Computed values

With MACE-MPA-0 (machine-learned potential), we obtain for LiZn3SbO6 (space group R-3c, #167) a bulk modulus of 130 GPa.
With DFT-r2SCAN, we obtain for hexagonal-diamond Ge a bulk modulus of 71 GPa. Experimentally, Ge (4-coordinated, Fd-3m) has a bulk modulus of 75 GPa.
Calculations on Sn2PbSi (space group R3m, #160) with SevenNet-0 (machine-learned potential) (remark: doubtful: it relaxed to a cell whose proportions differ from the given one's by over 8%) yield a bulk modulus of 38 GPa.
Calculations on BaNbSb2 (space group I4/mmm, #139) with DFT-PBEsol yield a bulk modulus of 59 GPa.
With EAM (force field), we obtain for Fe3Co2Ni (space group Cmmm, #65) (remark: doubtful: it relaxed to a cell whose proportions differ from the given one's by over 8%) a bulk modulus of 167 GPa.
With DFT-PBE, we obtain for AuGaTe2 (space group R3m, #160) a bulk modulus of 44 GPa.
With MACE-MPA-0 (machine-learned potential), we obtain for InN (space group P63/mmc) a bulk modulus of 169 GPa. In experiments on InN (wurtzite, P63mc), the bulk modulus is 125 GPa (X-ray diffraction).
Calculations on Y2ScGaN4 (space group R-3m, #166) with DFT (LDA) yield a bulk modulus of 200 GPa.
Calculations on V3InN4 (space group Pm-3m, #221) with DFT-PBE (remark: not the ground state; doubtful) yield a bulk modulus of 223 GPa.
Calculations on Al2PAs (space group R3m, #160) with DFT (LDA) yield a bulk modulus of 82 GPa.
Calculations on Ag3Ni3Sn2 (space group Pm) with PET-OMat-S (machine-learned potential) yield a bulk modulus of 102 GPa.
Calculations on In3GaP4 (space group P-43m) with PET-OMat-S (machine-learned potential) yield a bulk modulus of 62 GPa.
With MACE-MPA-0 (machine-learned potential), we obtain for RuNiCuAl (space group P4mm, #99) a bulk modulus of 180 GPa.
With DFT-PBE, we obtain for Cd3ZnS3Se (space group P3m1) a bulk modulus of 54 GPa.
Calculations on CsCl-type YMg with DFT-PBE yield a bulk modulus of 41 GPa. As measured, it has a bulk modulus of 42 GPa (Voigt average from measured stiffnesses).
With PET-OMAD-S+D3(BJ) (machine-learned potential), we obtain for CdBe3SSe3 (space group R3m, #160) a bulk modulus of 77 GPa.